| crystal | symmetry | functional | result | experiment |
|---|---|---|---|---|
| Rh4BaSb12 | Im-3, no. 204 | r²SCAN+rVV10 | density 8.07 g/cm³; energy above competing phases 12 meV/atom; cohesive energy 3.98 eV/atom; states at Fermi level 0.46 per eV per atom | - |
| AlGeSe3 | P-31m, no. 162 | r²SCAN+D4 | density 4.73 g/cm³; energy above competing phases 12 meV/atom | - |
| Pd24Co7Re | Pm-3m, no. 221 | r2SCAN | density 11.42 g/cm³; energy above competing phases 39 meV/atom; cohesive energy 4.33 eV/atom; states at Fermi level 0.77 per eV per atom | - |
| Cd8Pt4Ca3 | Fm-3m, no. 225 | r2SCAN | density 9.62 g/cm³; energy above competing phases 9 meV/atom; cohesive energy 3.07 eV/atom; states at Fermi level 0.45 per eV per atom | - |
| TiCu4S4 | I-42m, no. 121 | r²SCAN+rVV10 | density 4.68 g/cm³; energy above competing phases -39 meV/atom; cohesive energy 4.47 eV/atom | - |
| PtCoTi | I4mm, no. 107 | r2SCAN | density 11.79 g/cm³; energy above competing phases 83 meV/atom; cohesive energy 5.62 eV/atom; states at Fermi level 0.52 per eV per atom | - |
| Pd14AgSn | P4/mmm | r2SCAN | density 11.64 g/cm³; energy above competing phases 6 meV/atom; cohesive energy 4.11 eV/atom; states at Fermi level 1.24 per eV per atom | - |
| LaNi4Al | Cmmm | r2SCAN | density 7.57 g/cm³; energy above competing phases -17 meV/atom; cohesive energy 4.77 eV/atom; states at Fermi level 0.37 per eV per atom | - |
| Cu2TiGa | Fm-3m | r2SCAN | density 7.67 g/cm³; energy above competing phases 20 meV/atom; cohesive energy 4.09 eV/atom; states at Fermi level 0.39 per eV per atom | - |
| CdHgO2 | C2/m, no. 12 | r²SCAN+rVV10 | density 9.53 g/cm³; energy above competing phases -13 meV/atom; cohesive energy 2.84 eV/atom | - |
| Ta5Ge3B | P63/mcm, no. 193 | LDA | density 14.30 g/cm³; energy above competing phases 6 meV/atom; states at Fermi level 0.44 per eV per atom | - |
| Al3Os2 | I4/mmm, no. 139 | r2SCAN | density 11.21 g/cm³; energy above competing phases 12 meV/atom; cohesive energy 5.96 eV/atom; states at Fermi level 0.29 per eV per atom | - |
| C15 Pd2Ca | Fd-3m, no. 227 | r2SCAN | density 7.45 g/cm³; cohesive energy 4.14 eV/atom; states at Fermi level 0.553 per eV per atom | - |
| InNiMg | Fddd, no. 70 | PBEsol | density 6.46 g/cm³; energy above competing phases -41 meV/atom; states at Fermi level 0.27 per eV per atom | - |
| BiSc2S | R-3m, no. 166 | r²SCAN+rVV10 | density 6.34 g/cm³; energy above competing phases 88 meV/atom; cohesive energy 4.94 eV/atom; states at Fermi level 0.51 per eV per atom | - |
| layered perovskite Sr2MoO4 | I4/mmm | HSE06 | density 5.65 g/cm³; energy above competing phases 2 meV/atom | - |
| Sn7TiBa16S32 | P1, no. 1 | r²SCAN+rVV10 | density 4.26 g/cm³; energy above competing phases 2 meV/atom; cohesive energy 4.65 eV/atom | - |
| Pb3Na2I8 | C2/m, no. 12 | r²SCAN+rVV10 | density 5.25 g/cm³; energy above competing phases 29 meV/atom; cohesive energy 2.72 eV/atom | - |
| HgK2O2 | I4/mmm, no. 139 | optB86b-vdW | density 4.89 g/cm³; energy above competing phases -225 meV/atom | - |
| ZnBeGe2As4 | I-4, no. 82 | r2SCAN | density 5.09 g/cm³; energy above competing phases 9 meV/atom; cohesive energy 3.28 eV/atom | - |
| Bi2In2Sr | P63/mmc, no. 194 | PBEsol | density 6.91 g/cm³; energy above competing phases 43 meV/atom; states at Fermi level 0.06 per eV per atom | - |
| IrTiGe | Pnma, no. 62 | r2SCAN | density 11.36 g/cm³; energy above competing phases -74 meV/atom; cohesive energy 5.99 eV/atom; states at Fermi level 0.77 per eV per atom | - |
| Ga3Zr5C | P63/mcm, no. 193 | r2SCAN | density 6.84 g/cm³; energy above competing phases 24 meV/atom; cohesive energy 5.69 eV/atom; states at Fermi level 0.71 per eV per atom | - |
| tetragonal BaNi2As2 | I4/mmm | r2SCAN | density 6.68 g/cm³; energy above competing phases -7 meV/atom; cohesive energy 4.16 eV/atom; states at Fermi level 0.70 per eV per atom | - |
| NiBa3 | Cmmm, no. 65 | r2SCAN | density 3.96 g/cm³; cohesive energy 2.61 eV/atom; states at Fermi level 0.81 per eV per atom | - |
| La5Sn3 | P63/mcm | r²SCAN+rVV10 | density 6.37 g/cm³; energy above competing phases 8 meV/atom; cohesive energy 4.78 eV/atom; states at Fermi level 0.56 per eV per atom | - |
| Zr3Hf2N4 | C2/m, no. 12 | r²SCAN+rVV10 | density 9.65 g/cm³; energy above competing phases 40 meV/atom; cohesive energy 7.42 eV/atom; states at Fermi level 0.38 per eV per atom | - |
| Sn2Si2O7 | P-1, no. 2 | r2SCAN | density 4.88 g/cm³; energy above competing phases 88 meV/atom; cohesive energy 5.57 eV/atom | - |
| Ta2BaO6 | P-31m, no. 162 | r2SCAN | density 7.01 g/cm³; energy above competing phases 16 meV/atom; cohesive energy 7.12 eV/atom | Ta2BaO6 (hexagonal, P6/mmm): density 7.65 g/cm³ (experimental density) |
| Pt2TlSe3 | P-3m1, no. 164 | r²SCAN+rVV10 | density 10.00 g/cm³; energy above competing phases -63 meV/atom; cohesive energy 4.28 eV/atom | - |
| WCaBa2O6 | I4/m, no. 87 | r2SCAN | density 6.66 g/cm³; energy above competing phases -69 meV/atom; cohesive energy 6.19 eV/atom | - |
| Ti5VC6 | C2/m | LDA | density 5.30 g/cm³; energy above competing phases 4 meV/atom; states at Fermi level 0.25 per eV per atom | - |